DFT results

We ran MS1 on Zr2VS4Te2 in Cm and found that its calculated band gap is 0.0 eV.

We ran LAK on Au2InGa2 in P63/mmc (+1% [0001] uniaxial strain) and found that its calculated band gap is 0.0 eV.

We ran HSE on FePt2Ni6 in C2/m and found that its calculated band gap is 0.0 eV.

When AgCuCdSiTe4 in I-4 ((001)-plane biaxial strain: +0.8%) is calculated with r²SCAN, the calculated band gap is 0.6 eV.